We ran ωB97M-V//ωB97X-D3(BJ) on the gas-phase protolysis NbBr5 + HCOOH → Nb(HCOO)Br4 + HBr (remark: this method missed its lab check on transition metals' reaction enthalpies) and found that its Gibbs free energy of reaction at 100 °C and 1 bar is -7.4 kJ/mol, its Gibbs free energy of reaction at 200 °C and 1 bar is -5.3 kJ/mol, its Gibbs free energy of reaction at 300 °C and 1 bar is -3.3 kJ/mol and its Gibbs free energy of reaction at 400 °C and 1 bar is -1.4 kJ/mol.